Computed values

formula; space group; case; theory; remark; result
trigonal CdPbTe2; P3m1; -; MACE-MPA-0 (machine-learned potential); doubtful: the cell is unstable against strain in DFT; "single-crystal elastic constant C11 35.66 GPa; single-crystal elastic constant C12 19.65 GPa; single-crystal elastic constant C13 22.29 GPa; single-crystal elastic constant C33 43.58 GPa; single-crystal elastic constant C44 -1.03 GPa"
tetragonal LaTiO2Te; P4/mmm; -; SevenNet-0 (machine-learned potential); -; "single-crystal elastic constant C11 231.0 GPa; single-crystal elastic constant C12 194.7 GPa; single-crystal elastic constant C13 25.46 GPa; single-crystal elastic constant C33 194.6 GPa; single-crystal elastic constant C44 -6.19 GPa"
Pt7Au; Fm-3m; -; GFN1-xTB (tight binding); -; "single-crystal elastic constant C11 187.2 GPa; single-crystal elastic constant C12 190.4 GPa; single-crystal elastic constant C44 -16.98 GPa"
B2 TiRh; Pm-3m; -; optB88-vdW; doubtful: the cell is unstable against strain in DFT; "single-crystal elastic constant C11 147.1 GPa; single-crystal elastic constant C12 216.2 GPa; single-crystal elastic constant C44 55.51 GPa"
rhombohedral Pd4GeSi3; R3; -; PET-OMat-S (machine-learned potential); -; "single-crystal elastic constant C11 179.0 GPa; single-crystal elastic constant C12 112.7 GPa; single-crystal elastic constant C13 113.2 GPa; single-crystal elastic constant C33 146.8 GPa; single-crystal elastic constant C44 0.29 GPa"
hexagonal MgSc2PbO6; P-6m2; -; MACE-MPA-0 (machine-learned potential); -; "single-crystal elastic constant C11 168.8 GPa; single-crystal elastic constant C12 187.8 GPa; single-crystal elastic constant C13 93.66 GPa; single-crystal elastic constant C33 198.0 GPa; single-crystal elastic constant C44 49.45 GPa"
trigonal NbSiCSn; P3m1; -; PET-MAD-S 1.6 (machine-learned potential); -; "single-crystal elastic constant C11 107.6 GPa; single-crystal elastic constant C12 104.3 GPa; single-crystal elastic constant C13 76.13 GPa; single-crystal elastic constant C33 357.3 GPa; single-crystal elastic constant C44 -87.98 GPa"
cubic ZnSe2; Pa-3; with the lattice vectors of CdSe2; PET-OMAD-S (machine-learned potential); doubtful: a control may not isolate what it is meant to, or may not be quite as described; "single-crystal elastic constant C11 21.86 GPa; single-crystal elastic constant C12 27.91 GPa; single-crystal elastic constant C44 27.30 GPa"